Simulation summary

Q: What does HSE03 give for Pt substituting for Mn in Li3MnO2F2 (Cmmm) (1 in 4)?
A: The calculated maximum gap around the Fermi energy is 1.205 eV, the calculated highest occupied to lowest unoccupied eigenvalue gap is 0.278 eV, the total spin magnetic moment of the cell is 3 μ_B and the highest spin moment of any atom is 3.717 μ_B.